DFT results

We ran r²SCAN on HSE06 geometries on a pair made of In on the Hf site and an interstitial Cu atom in monoclinic hafnia (P21/c) (charge +1, spin 1/2, about C1 symmetry, nucleus: O with 1 Cu at 1.93 Å and 3 Hf at 2.15 to 2.21 Å, 1.93 Å from the atom with the most spin) (remark: in a test radical the isotropic part was over 25% off the all-electron value) and found that its isotropic ¹⁷O hyperfine coupling a is -44.2 MHz and its axial ¹⁷O hyperfine coupling b (A∥ = a + 2b) is -17.9 MHz.